Calculations on Cl$_{8}$S$_{3}$SeSn$_{2}$Zn$_{4}$ (space group No. 13) (gap: HSE06, wavelength: 589, thickness: 500) with r²SCAN with spin-orbit coupling, by independent particles and with the shift to HSE06's gap, at 589 nm yield a refractive index at 589 nm, if that lies below the direct gap with spin-orbit coupling of 2.09 and a birefringence at 589 nm, if that lies below the direct gap with spin-orbit coupling of 0.021.

With r²SCAN with spin-orbit coupling, by independent particles and with the shift to HSE06's gap, at 589 nm, we obtain for bismuth pyrotitanate (Bi$_{2}$Ti$_{2}$O$_{7}$) (space group No. 122) (gap: HSE06, wavelength: 589, thickness: 500) a refractive index at 589 nm, if that lies below the direct gap with spin-orbit coupling of 2.68 and a birefringence at 589 nm, if that lies below the direct gap with spin-orbit coupling of 0.044.

With r²SCAN with spin-orbit coupling, by independent particles and with the shift to HSE06's gap, at 589 nm, we obtain for LuNbO$_{3}$ (space group No. 46) (gap: HSE06, wavelength: 589, thickness: 500) a refractive index at 589 nm, if that lies below the direct gap with spin-orbit coupling of 2.92 and a birefringence at 589 nm, if that lies below the direct gap with spin-orbit coupling of 1.187.